{"compound": "Ru₇PdSi₄", "space_group": "I-42m", "method": "DFT (r2SCAN)", "remark": "without LO-TO splitting", "maximum zone-center phonon frequency (no LO-TO splitting) [cm⁻¹]": 395}
{"compound": "Ag₃RbTeSe", "space_group": "P3m1", "method": "DFT (PBEsol)", "static εr": 8.1}
{"compound": "ZrGaCd2", "space_group": "I4/mmm", "system": "on the lattice of ZrGaTl2", "method": "DFT (PBEsol)", "remark": "without LO-TO splitting", "maximum zone-center phonon frequency (no LO-TO splitting) [cm⁻¹]": 163}
{"compound": "RbNCO", "space_group": "R3m", "method": "MACE-MPA-0 (machine-learned potential)", "volume per atom [Å³ per atom]": 23.5}
{"compound": "Al₃NAs₂", "space_group": "I-4m2", "method": "DFT (r2SCAN)", "ρ_calc [g/cm3]": 3.825, "average distance from each atom to its closest neighbor [Å]": 2.214, "a-axis lattice constant [Å]": 3.727, "cell parameter along the c axis [Å]": 15.30, "average N-site bond length (4 nearest neighbors) [Å]": 2.039}
{"compound": "PbCa₂Cl₆", "space_group": "C2/m", "method": "r2SCAN+rVV10", "average Cl-site bond length (3 nearest neighbors) [Å]": 2.845}
{"compound": "Au₂Mo₃Ti₃", "space_group": "R32", "method": "WC", "N(E) within ~0.2 eV of EF [states/eV per atom]": 1.033}
{"compound": "PtPdZr₄Si₄", "space_group": "C2/m", "method": "PET-OMat-S (machine-learned potential)", "aggregate shear-wave velocity VS [km/s]": 3.399, "Debye temperature from elastic constants [K]": 435.6}
{"compound": "TaRbSBr₄", "space_group": "C2", "method": "rVV10", "compression modulus [GPa]": 16}
{"compound": "Hg₂ZnRb₃Cs₃Te₃", "space_group": "Imm2", "method": "r2SCAN+D3(BJ)-ATM", "remark": "doubtful: it includes the strain energy of another functional's geometry", "formation energy per atom [eV atom⁻¹]": -0.82}
{"compound": "AgSrO₂", "space_group": "C2/m", "system": "+1.2% uniaxial strain along [001]", "method": "DFT (r2SCAN)", "a-axis lattice constant [Å]": 7.190, "unit-cell parameter b [Å]": 9.502, "cell parameter along the c axis [Å]": 3.630, "ρ_calc [g/cm3]": 6.094, "average distance from each atom to its closest neighbor [Å]": 2.172, "min. Ag–1NN distance [Å]": 2.053}
{"compound": "tetragonal Fe₂B", "system": "at 8 GPa", "method": "SOGGA", "remark": "without LO-TO splitting", "maximum zone-center phonon frequency (no LO-TO splitting) [cm⁻¹]": 629}
{"compound": "Cr3Ge", "space_group": "Pm-3n", "system": "-3% biaxial strain in the (001) plane", "method": "SG4", "lowest zone-centre optic mode frequency (negative when imaginary) [cm⁻¹]": 159.1}
{"compound": "Co5Al2", "space_group": "R-3m", "method": "SevenNet-0 (machine-learned potential)", "G_Hill [GPa]": 54.51, "polycrystalline Young's modulus (Hill) [GPa]": 150.9, "elastic modulus C11 [GPa]": 370.1, "elastic modulus C12 [GPa]": 160.9, "elastic modulus C13 [GPa]": 117.1, "elastic modulus C33 [GPa]": 428.4}
{"compound": "InZr₂C", "space_group": "Cm", "method": "DFT (r2SCAN)", "a-axis lattice constant [Å]": 5.812, "unit-cell parameter b [Å]": 3.355, "cell parameter along the c axis [Å]": 7.793, "ρ_calc [g/cm3]": 6.978, "average distance from each atom to its closest neighbor [Å]": 2.519, "C–neighbour distance averaged over the 6 closest atoms [Å]": 2.302, "measured": "InZr2C (P63/mmc): density = 7.1 g/cm³"}
{"compound": "AgNCO", "space_group": "Cmcm", "method": "r2SCAN+D3(BJ)", "remark": "without LO-TO splitting", "maximum zone-center phonon frequency (no LO-TO splitting) [cm⁻¹]": 2182}